r2SCAN gives rhombohedral AuGaO2 (R-3m) a centroid of the Au-projected phonon DOS of 105 cm^-1, a centroid of the Ga-projected phonon DOS of 232 cm^-1 and a centroid of the O-projected phonon DOS of 474 cm^-1.
r2SCAN+rVV10 gives monoclinic Sn2S3 (P21/m) a centroid of the Sn-projected phonon DOS of 109 cm^-1 and a centroid of the S-projected phonon DOS of 222 cm^-1.
r2SCAN predicts that tetragonal LaRh2B2C (I4/mmm) has a centroid of the La-projected phonon DOS of 108 cm^-1, a centroid of the Rh-projected phonon DOS of 169 cm^-1, a centroid of the B-projected phonon DOS of 518 cm^-1 and a centroid of the C-projected phonon DOS of 577 cm^-1.
r2SCAN predicts that Bi3Ru3O11 (Pn-3) has a centroid of the Bi-projected phonon DOS of 87 cm^-1, a centroid of the Ru-projected phonon DOS of 252 cm^-1 and a centroid of the O-projected phonon DOS of 426 cm^-1.
r2SCAN+U gives rhombohedral Mg2CrV3O8 (R-3) a centroid of the Mg-projected phonon DOS of 350 cm^-1, a centroid of the Cr-projected phonon DOS of 310 cm^-1, a centroid of the V-projected phonon DOS of 292 cm^-1 and a centroid of the O-projected phonon DOS of 470 cm^-1.
r2SCAN predicts that Ca3GeN (Pm-3m) has a centroid of the Ca-projected phonon DOS of 174 cm^-1, a centroid of the Ge-projected phonon DOS of 93 cm^-1 and a centroid of the N-projected phonon DOS of 372 cm^-1.
r2SCAN predicts that KFeS2 (C2/c) has a centroid of the K-projected phonon DOS of 92 cm^-1, a centroid of the Fe-projected phonon DOS of 217 cm^-1 and a centroid of the S-projected phonon DOS of 222 cm^-1.
r2SCAN predicts that orthorhombic TlAg2AsS4 (I222) has a centroid of the Tl-projected phonon DOS of 41 cm^-1, a centroid of the Ag-projected phonon DOS of 61 cm^-1, a centroid of the As-projected phonon DOS of 215 cm^-1 and a centroid of the S-projected phonon DOS of 218 cm^-1.
r2SCAN predicts that cubic AgIn5S8 (F-43m) has a centroid of the Ag-projected phonon DOS of 82 cm^-1, a centroid of the In-projected phonon DOS of 116 cm^-1 and a centroid of the S-projected phonon DOS of 242 cm^-1.
r2SCAN predicts that orthorhombic Sc3GaO6 (Cmc21) has a centroid of the Sc-projected phonon DOS of 277 cm^-1, a centroid of the Ga-projected phonon DOS of 253 cm^-1 and a centroid of the O-projected phonon DOS of 448 cm^-1.
r2SCAN predicts that cubic V3Al (Pm-3n) has a centroid of the V-projected phonon DOS of 192 cm^-1 and a centroid of the Al-projected phonon DOS of 309 cm^-1.
r2SCAN gives Cu2Te2O5Cl2 (P-4) a centroid of the Cu-projected phonon DOS of 197 cm^-1, a centroid of the Te-projected phonon DOS of 173 cm^-1, a centroid of the Cl-projected phonon DOS of 151 cm^-1 and a centroid of the O-projected phonon DOS of 434 cm^-1.